Calculations on TaSe2I2 (space group C2/m) with r²SCAN+rVV10 yield a volume per atom of 30.1 A^3/atom.
Calculations on Y2Cu2Sn3 (space group Cmcm) with r2SCAN yield a mean Y Bader volume of 17.1 Å^3, a mean Cu Bader volume of 16.1 Å^3 and a mean Sn Bader volume of 29.1 Å^3.
Calculations on PtBeSi (space group Pnma) with r2SCAN yield an abs. cross section per particle volume (small sphere in water, 400–700 nm) of 11 μm²/μm³ and an abs. cross section per particle volume (small sphere in water, 700–1350 nm) of 4.3 μm²/μm³.
With r²SCAN+U, we obtain for Na2YPuO4 (space group P2/m) a closest Y–O contact distance of 2.29 Å, a closest Pu–O contact distance of 2.36 Å and a closest Na–O contact distance of 2.51 Å.
With r2SCAN, we obtain for Sr2LaPd4Ge4 (space group Immm) an Im ε_inter at ħω = 3 eV of 7.6 and an Im ε_inter at ħω = 5 eV of 6.9.
Calculations on Sr2PaScBi4 (space group P2/m) with r²SCAN+rVV10 yield a closest Sc–Bi contact distance of 3.06 Å, a closest Pa–Bi contact distance of 3.09 Å and a closest Sr–Bi contact distance of 3.36 Å.
With r²SCAN shifted to the HSE06 gap, we obtain for ZnHfN2 (space group R-3m) a refractive index extrapolated to infinite wavelength of 2.57, an optical permittivity ε_opt of 6.59, an index of refraction at 589 nm of 2.72, a long-wavelength birefringence of 0.086, a refractive-index anisotropy at 589 nm of 0.094 and a direct absorption onset at α = 1 μm⁻¹ of 3.27 eV.
With r2SCAN, we obtain for CuGa (space group P6/mmm) a volume per atom of 15.1 A^3/atom.
Calculations on CaPtTeO6 (space group P-31c) with r2SCAN yield a formation energy of -1.57 eV per atom.
Calculations on Cs2BaSnO4 (space group I-4) with r²SCAN+rVV10 yield a mean Bader effective charge QB of Cs of 0.83 e, a mean Bader effective charge QB of Ba of 1.54 e, a mean Bader effective charge QB of Sn of 2.29 e and a mean Bader effective charge QB of O of -1.37 e.
With r²SCAN+rVV10, we obtain for C12H12BBrCdN8 (space group P4/n) a mean Cd Bader volume of 15.8 Å^3, a mean B Bader volume of 1.4 Å^3, a mean C Bader volume of 9.9 Å^3, a mean N Bader volume of 13.0 Å^3, a mean H Bader volume of 6.1 Å^3 and a mean Br Bader volume of 44.5 Å^3.
With r2SCAN, we obtain for Ba2Au3Ga4Bi (space group P-4m2) a free-carrier plasma frequency of 3.30 eV, a r.m.s. Fermi speed of 5.49 ×10⁵ m/s, a bulk resistivity × electron mean free path of 26.0 ×10⁻¹⁶ Ω m², an ωp,min of 1.78 eV, a maximum plasma frequency of 3.84 eV and a product of bulk resistivity and mean free path (ρ0λ) along the optimal axis of 19.6 ×10⁻¹⁶ Ω m².
Calculations on Li2SnSe3·7H2O (space group P-1) with r²SCAN+rVV10 yield a number of 5s electrons per tin atom in filled states of 1.3, a barycentre of the filled part of the Sn 5s band referenced to the valence band edge Ev of -7.32 eV, a number of 5p electrons per tin atom in filled states of 2.0, a barycentre of the filled part of the Sn 5p band referenced to the valence band edge Ev of -3.98 eV, a number of 2p electrons per oxygen atom in filled states of 5.1 and a barycentre of the filled part of the O 2p band referenced to the valence band edge Ev of -5.20 eV.
Calculations on Nd2CuO4 (space group Cmce) with r2SCAN yield an effective electron mass in the a direction of 1.1 mₑ and a me* along c of 1.4 mₑ.
With r²SCAN+U, we obtain for KMn(PO4)2 (space group P-1) an electron effective mass of 1.70 mₑ.
Measurements on BiCoO3 (P4mm) find an ordered moment of 2.93 μB (tetragonal, for Co, 300 K). With r²SCAN+U, we obtain for tetragonal BiCoO3 (space group P4mm) a largest spin magnetic moment in an atom-centered sphere of 2.72 μ_B.
Calculations on Ba2Zn2(PO4)2(TeO3) (space group P21/c) with r2SCAN yield a mean Bader effective charge QB of Ba of 1.69 e, a mean Bader effective charge QB of Zn of 1.38 e, a mean Bader effective charge QB of P of 3.86 e, a mean Bader effective charge QB of Te of 2.33 e and a mean Bader effective charge QB of O of -1.47 e.
With r2SCAN, we obtain for V3GeC2 (space group P63/mmc) a free-carrier plasma frequency of 3.63 eV, a r.m.s. Fermi speed of 2.76 ×10⁵ m/s, a bulk resistivity × electron mean free path of 11.5 ×10⁻¹⁶ Ω m², an ωp,min of 2.83 eV, a maximum plasma frequency of 3.97 eV and a product of bulk resistivity and mean free path (ρ0λ) along the optimal axis of 10.1 ×10⁻¹⁶ Ω m².
Calculations on CsCaUBr6 (space group P-31c) with HSE06 yield a maximum absolute site-projected moment within U spheres of 2.79 μ_B.
Calculations on ZrP2 (space group I4/mcm) with r2SCAN yield a Zr 4d partial density of states at the Fermi level per eV per Zr atom of 0.23 and a P 3p partial density of states at the Fermi level per eV per P atom of 0.087.
Calculations on Rb2HgCdBr6 (space group C2/m) with r²SCAN+rVV10 yield a DOS effective mass md* of the conduction band of 0.37 mₑ, an effective conduction band density of states (300 K) of 5.6e+18 cm⁻³, a CB1–CB2 separation of 3.71 eV, a hole effective mass mp* of 0.95 mₑ, a DOS effective mass m*_DOS (holes) of 1.7 mₑ and a valence-band effective DOS at 300 K of 5.4e+19 cm⁻³.
With r2SCAN, we obtain for Mg8CuGa2 (space group C2/m) a stiffness coefficient c44 of 33.4 GPa, a stiffness coefficient c55 of 14.6 GPa, a stiffness coefficient c66 of 24.4 GPa, a stiffness coefficient c15 of -9.8 GPa, a stiffness coefficient c25 of 2.5 GPa and a stiffness coefficient c35 of 7.0 GPa.
With r2SCAN, we obtain for Ca2Ag (space group C2/m) a R(450 nm) of 66 %, a R(550 nm) of 71 %, a R(633 nm) of 77 % and a R(650 nm) of 78 %.
With r2SCAN, we obtain for LaCu11Al (space group C2/m) a free-carrier plasma frequency of 4.27 eV, a r.m.s. Fermi speed of 5.35 ×10⁵ m/s, a bulk resistivity × electron mean free path of 15.5 ×10⁻¹⁶ Ω m², an ωp,min of 3.52 eV, a maximum plasma frequency of 4.72 eV and a product of bulk resistivity and mean free path (ρ0λ) along the optimal axis of 13.1 ×10⁻¹⁶ Ω m².